Computed values

formula	symmetry	system	functional	remark	result
TiPdAu intermetallic	No. 107	-	HSE06	-	compression modulus 180 GPa
ZrTiV2S8	C2/m	-	r2SCAN+D3(BJ)	-	mass per unit volume 3.606 g cm⁻³; average distance from each atom to its closest neighbor 2.403 Å; unit-cell parameter a 11.42 Å; b-axis lattice constant 6.799 Å; unit-cell parameter c 8.196 Å; ∠(a, c) of the conventional cell 134.0 degrees
copper telluride Cu<sub>3</sub>Te<sub>2</sub>	No. 155	at the lattice parameters of Pd<sub>3</sub>Te<sub>2</sub>	HISS	-	theoretical E<sub>gap</sub> 0.0 eV
Ge<sub>2</sub>SiSn<sub>3</sub>	No. 119	-	SevenNet-0 (machine-learned potential)	without LO-TO splitting	top zone-centre optical mode 317 cm⁻¹